Simulation summary

regular aluminum-oxygen bond near the interface of amorphous Al2O3 on amorphous InGaZn4O7, 1.3 Å into the amorphous Al2O3 from interface 2, total charge 0, reaction: among the atoms of Al-O + HF, a step that breaks Ga-O, In-O, Zn-F, Zn-O, O-Al, O-H, Al-O and Al-O and forms In-O, Zn-O, O-Al, O-H, O-Al, Al-O, Al-F and Al-F by r2SCAN+rVV10 (remark: one path at one site in one model; not checked against measurements) → initial-state energy, EIS, with the lone neutral site and HF in the gas phase as the energy zero -0.37 eV, final-state energy on the reaction path, measured from the unreacted neutral site and isolated HF 0.03 eV
InGaZnO4 in the amorphous phase, O atom (bonded to 3 In and 1 Ga; 3.80 Å from the defect) at interstitial H (charge -1; as a hydroxyl; nearest metals Zn at 2.4 Å, Zn at 2.5 Å, In at 2.6 Å, Zn at 3.0 Å and Ga at 3.4 Å) by HSE06 on r2SCAN geometries (remark: such values missed their lab check; a learned potential made the glass; metals trap two of the electrons, and in HSE06 such forms are almost never as stable as charge +1) → ¹⁷O QCC (C_Q) 3.83 MHz
wurtzite-structure Al0.67Sc0.33N with 8.33% of its cation sites occupied by La, (0001) epitaxial film, 0% biaxial strain, alloy modeled by one Al28Sc16La4N48 SQS by DFT (LDA) (remark: the same calculation in r2SCAN+rVV10 missed its lab check) → electromechanical coupling factor kt² 19.7 %
regular gallium-oxygen bond near the interface of amorphous HfO2 on amorphous InGaZn4O7, 2.1 Å into the amorphous InGaZn4O7 from interface 1, total charge 0, reaction: Ga-O + H2 → Ga-H + H-O by DFT (r2SCAN) (remark: one path at one site in one model; the products have a lower arrangement; not checked against measurements) → final-state energy on the reaction path, measured from the unreacted neutral site and isolated H2 1.03 eV
diamond cubic Si, complex formed by a substitutional In impurity and interstitial Fe (In_Si–Fe_i), charge 0, spin 3/2, about C2v symmetry, nucleus: In with 4 Si at 2.51 to 2.62 Å and 1 Fe at 2.74 Å, part of the defect, 2.74 Å from the atom with the most spin by PBEsol on HSE06 geometries (remark: the isotropic part lacks core polarization) → A_iso(¹¹⁵In) -7.30 MHz, b(¹¹⁵In) (A∥ = a + 2b) 19.5 MHz
SiBr4 adsorbed on Si-terminated TaSi2(10-12) by rev-vdW-DF2 (remark: this method missed its lab check on binding energies) → adsorption free energy in the harmonic approximation at 200 °C and 10 Pa 0.76 eV, adsorption free energy in the harmonic approximation at 300 °C and 10 Pa 1.01 eV, adsorption free energy in the harmonic approximation at 400 °C and 10 Pa 1.26 eV
perovskite BaTiO3 with 1 Al for Ti and 1 Ta for Ti in 8 formula units, lowest arrangement found, stress-free, space group Cm, pseudocubic axes a ≤ b ≤ c, single domain at 0 K and fixed strain by DFT-PBEsol (remark: the same calculation in r2SCAN+rVV10 missed its lab check; seems to include a switch that may be irreversible; the cell is polar, so this may be a frozen ferroelectric's response) → ΔD/(ε0 ΔE) along b between E = ±1 MV/cm 108, change in b-axis polarization from 0 to 1 MV/cm, for the stiffer sign of the field 5.28 μC/cm2, energy-storage density W at E = 1 MV/cm (E ∥ b, stiffer polarity) 2.52 J/cm³, P_ind along b at 1 MV/cm (softer field polarity) 13.76 μC/cm2, stored energy density at 1 MV/cm along the b axis for the softer field polarity 5.84 J/cm³
β-Si3N4, complex formed by B incorporated on the Si sublattice and a N monovacancy (B_Si–V_N), -1 charge state, spin-1/2, at the N site with 3 Si neighbors at an average distance of 1.73 Å, near-Cs symmetry by r2SCAN on HSE06 geometries (remark: this charge is never the stable one) → total boron spin population 0.01 electrons, total nitrogen spin population 0.28 electrons, total silicon spin population 0.71 electrons
Si–H bond cleavage in Si(OH)F2-H by HF in aqueous solution, plus 3 explicit H2O, etchant conc. 1 M, proceeding associatively on a path other than the lowest found by r2SCAN-D4/SMD//B3LYP-D4 (remark: this method missed its lab check) → activation free energy at 25 °C (largest rise from the reactants or any earlier minimum) 49.6 kJ/mol
Ce-doped polar orthorhombic HfO2 (Pca2₁) with Ce on 6.25% of cation sites, fully relaxed, single Hf30Ce2O64 SQS by DFT (r2SCAN) → average clamped static dielectric constant 22.9, εa at fixed strain (static, long axis) 20.2, static dielectric constant along b at fixed strain 24.8, clamped static relative permittivity along the polar axis c 23.6
TeCl2 + Cl channel of gas-phase TeCl3 dissociation by CCSD(T)//ωB97X-D3(BJ) (remark: not checked against measurements) → bond dissociation energy at 0 K 1.49 eV
the gas-phase dissociative ionization e⁻ + TiClI → TiI⁺ + Cl + 2 e⁻ by ωB97M-V//ωB97X-D3(BJ) (remark: not checked against measurements) → Eth (thermochemical, 0 K) 11.83 eV
bixbyite In2O3, complex formed by N incorporated on the O sublattice and interstitial H (N_O–H_i), charge +1, spin 1/2, about C1 symmetry, nucleus: In with 5 O at 2.14 to 2.32 Å and 1 N at 2.15 Å, 2.15 Å from the atom with the most spin by r2SCAN on HSE06 geometries (remark: this charge is never the stable one) → Voronoi spin population of the atom -0.006 electrons
amorphous TiO2 surface bearing 4.1 OH groups per nm², tetrakis(dimethylamido)hafnium adsorbed on a full inhibitor layer of butylphosphonic acid (bound by BuPO3H2 + OH* → PC4H10O3* + H2O; 3.4 per nm²), simulation cell cross-section 1.46 nm² by r2SCAN+rVV10 (remark: not checked against measurements; one patch of a glass that a learned potential made) → non-dissociative adsorption energy (negative if bound) -1.01 eV
the gas-phase ion-pair formation e⁻ + Si(nPr)F2 → SiF2⁻ + nPr⁺ (rearranged) + e⁻ by CCSD(T)//ωB97X-D3(BJ) (remark: not checked against measurements) → Eth (thermochemical, 0 K) 8.64 eV
monoclinic HfO2, vanadium incorporated on the Hf sublattice, total magnetic moment 2 μB for q = -1 and 3 μB for q = -2 by hybrid DFT (HSE06) (remark: such barriers missed their lab check, and real ones can be far lower) → height of the crossing point above the initial-state minimum in the configuration coordinate diagram, electron capture at q = -1 0.00 eV, Marcus-theory energy barrier to electron capture, initial charge -1 0.00 eV
Q³ α-cristobalite SiO2(101) surface (4.9 SiOH nm⁻²), band of the bend of OH bonded to Si (mixed with the motion of the slab's own bonds; Si-O stretch of OH bonded to Si; the higher in wavenumber of 2 such; 3 modes per cell) at the reacting site before the step O-H* + Mo(NtBu)2(NMe2)2 → O-Mo(NtBu)2(NMe2)* + HNMe2, supercell cross-section 1.6 nm² by r2SCAN+rVV10 → relative contribution of the named vibration to the band 60 %
SiH3F* → SiH3* + F* on the Si/Ti-terminated C54-TiSi2(131) surface (lattice parameters a < b < c) by r2SCAN+rVV10//rev-vdW-DF2 (remark: the same calculation in rev-vdW-DF2 missed its lab check) → transition-state energy relative to the adsorbed reactant 0.30 eV, transition-state energy referenced to the vapour-phase reactant -1.11 eV
gaseous Ir(MeCp)(chd), 10 Pa in 100 Pa of N2, chd: 1,3-cyclohexadiene by unimolecular rate theory on PBE0-D3(BJ) (remark: the same calculation in ωB97M-V missed its lab check on main-group rates; faster routes may be missing) → log10 of the upper-bound overall first-order rate of one-step unimolecular decomposition in s⁻¹ at 100 °C -33.1, log10 of the upper-bound overall first-order rate of one-step unimolecular decomposition in s⁻¹ at 200 °C -22.1, log10 of the upper-bound overall first-order rate of one-step unimolecular decomposition in s⁻¹ at 300 °C -14.8, log10 of the upper-bound overall first-order rate of one-step unimolecular decomposition in s⁻¹ at 400 °C -9.7, T at which k_uni,max = 0.01 s⁻¹ (upper bound, all one-step unimolecular decomposition channels) 640 °C
amorphous Ga2O3, Ga atom (bonded to 5 O; 2.94 Å from the defect) at an O vacancy holding one H (charge -1; as H on metal; the missing O was bonded to 3 Ga; nearest metals Ga at 1.8 Å, Ga at 1.9 Å, Ga at 2.4 Å, Ga at 3.3 Å and Ga at 3.6 Å) by HSE06 on r2SCAN geometries (remark: such values missed their lab check; a learned potential made the glass; metals trap two of the electrons, and in HSE06 such forms are almost never as stable as charge +1) → quadrupole interaction constant C_Q of the ⁷¹Ga nucleus 13.3 MHz
amorphous Ga-Zn mixed oxide with a molar Ga-to-Zn ratio of 2:1, Ga atom (with a share of the trapped electrons; neighbours O at 1.84, 1.88 and 2.00 Å; nearest metal Zn at 2.49 Å; 2.49 Å from the defect) at interstitial H (charge -1; as a hydroxyl; nearest metals Ga at 2.5 Å, Ga at 2.5 Å, Zn at 2.6 Å, Zn at 2.7 Å and Ga at 3.1 Å) by HSE06 on r2SCAN geometries (remark: such values missed their lab check; a learned potential made the glass; metals trap two of the electrons, and in HSE06 such forms are almost never as stable as charge +1; includes a lasting rearrangement of the glass) → quadrupole interaction constant C_Q of the ⁷¹Ga nucleus 23.9 MHz, EFG tensor asymmetry 0.36
near-interfacial H_i defect in the a-HfO2/single-layer MoS2 heterostructure, 5.9 Å into the amorphous HfO2 from interface 2, bonded to 1 O at charge +1, bonded to 2 Hf at charge -1, Fermi level at the VBM of monolayer MoS2, against H2 molecules by r2SCAN+rVV10 (remark: one site in one model; not checked against measurements) → defect formation energy E_f for q = -1 3.47 eV
rock salt AlN with Gd on 8.33% of the cation sites, stress-free, one quasi-random Al44Gd4N48 cell by r2SCAN+rVV10 (remark: not checked against measurements) → lattice constant a 4.148 angstrom
one Ru atom on free-standing pristine monolayer 1H-WSe2, at 4% biaxial tension by rev-vdW-DF2 on r2SCAN+rVV10 geometries (remark: not checked against measurements; a trap on the path costs more to leave) → Eb for penetration through the sheet, from the landing site 0.26 eV